DFT results

1. Sr$_2$BiI (space group R$\bar{3}$m, No. 166), (11$\bar{2}$0)-oriented surface, 7.3 Å thick film: GGA-PBEsol calculated band gap 0.30 eV
2. BaCuSe$_2$, (001)-oriented slab, approximately 9 Å thick, indexed in the ordered unit cell, with S on the outermost Se sites: rev-vdW-DF2 electron work function 4.64 eV
3. CrMnAs (space group P4/nmm), Zn substituting for Mn, 1 in 8: GGA-PBEsol unit-cell parameter a 3.635 Å, unit cell dimension c 6.035 Å, ⟨d$_{NN}$⟩ (dopant site, 9-fold coordination) 2.617 Å, atomic volume change ΔΩ/Ω$_0$ 2.124 %
4. Y$_4$PtAl$_3$ (space group Pmm2, No. 25), neutral platinum monovacancy, 32-atom supercell, elemental reference states: HSE (remark: doubtful: it includes the strain energy of another functional's geometry) formation energy E$_f$ 3.56 eV
5. NaAsS2 (space group C2/c), (001) surface, 11.0 Å film: HSE12 conduction band minimum below the vacuum level 3.55 eV
6. Co$_2$Ni$_3$ (space group I4/mmm, No. 139), (110)-oriented surface, 5.2 Å thick film: HSE (remark: doubtful: the run may have ended in a false, metastable or unconverged electronic or spin state) magnetic moment per atom 1.33 Bohr magnetons per atom
7. Mg$_3$RhAl$_3$Si$_2$ (space group P$\bar{6}$2m, No. 189): HISS (remark: doubtful) electronic DOS in a window of about ±0.2 eV centered on the Fermi energy 0.324 states/eV per atom
8. B$_4$P$_2$AsSb (space group Pmm2, No. 25): r²SCAN unit-cell parameter a 3.370 Å, cell parameter along the b axis 6.744 Å, unit cell dimension c 4.794 Å
9. Mg2Al3GaTe8 (space group C2): DFT-LDA (remark: doubtful: it includes the strain energy of another functional's geometry) heat of formation -0.50 eV atom⁻¹
10. rock-salt CaO (space group Fm-3m), Sn substituting for Ca, 1 in 16: GGA-PBEsol substitution energy 4.40 eV
11. ZrIrCuAl (space group F-43m), (110) surface, 8.9 Å film: PET-OMat-S (machine-learned potential) surface energy σ 1.45 J/m^2
12. K$_2$AgSb (space group Cmcm, No. 63): HSE heat of formation -0.47 eV atom⁻¹
13. Bi$_3$TeS$_2$ (space group P$\bar{3}$m1, No. 164), neutral bismuth monovacancy (next to 6 S), 48-atom supercell, elemental reference states: DFT-LDA (remark: doubtful: it includes the strain energy of another functional's geometry) formation energy E$_f$ 3.00 eV
14. Hf$_4$Ni$_4$Al$_2$SbAs (space group I$\bar{4}$, No. 82): TASK harmonic mean of the directional hole effective masses 0.732 m_0
15. La$_3$Pt$_4$Ge$_2$ (space group C2/m, No. 12), neutral lanthanum monovacancy (site 1 of 2), 27-atom supercell, elemental reference states: r²SCAN (remark: doubtful: it includes the strain energy of another functional's geometry) formation energy E$_f$ 4.82 eV
16. In$_2$Ga$_3$Sb$_5$ (space group F222, No. 22): r²SCAN electronic DOS in a window of about ±0.4 eV centered on the Fermi energy 0.383 states/eV per atom
17. AgHgSI (space group Pmma): MS2 calculated band gap 1.52 eV
18. Cd3HgSe4 (space group Pm), neutral Se vacancy (site 1 of 4), 32-atom cell, from the pure elements: SevenNet-l3i5+D3(BJ) (machine-learned potential) formation energy E$_f$ 2.02 eV
19. Sr$_2$CoPdN (space group P4/mmm, No. 123), substitutional potassium on the strontium site, 1 out of 12: DFT-LDA (remark: doubtful: it includes the strain energy of another functional's geometry) substitution energy 2.00 eV
20. Sr$_2$AgGeSi$_2$ (space group Fmmm, No. 69), neutral germanium-on-silicon antisite defect, supercell size: 24 atoms: GGA-PBEsol electronic DOS in a window of about ±0.4 eV centered on the Fermi energy 0.250 states/eV per atom
21. BaMg$_2$S$_3$ (space group Immm, No. 71), (010)-oriented surface, 12.9 Å thick film: optB86b-vdW (remark: doubtful: it includes the strain energy of another functional's geometry) surface energy σ 0.60 J/m^2
22. PtAu2Zn (space group P4mm), Mg substituting for Zn, 1 in 8: HSE12s electronic DOS in a window of about ±0.4 eV centered on the Fermi energy 0.245 states/eV per atom
23. WMoS3Se (space group Pmc21), sheet, 3 layers: optB88-vdW (remark: doubtful) conduction band minimum below the vacuum level 5.09 eV
24. (100) PrIr2Ge2 surface (space group P4/nmm), thickness t = 4.2 Å: PBEsol+SOC surface energy σ 1.45 J/m^2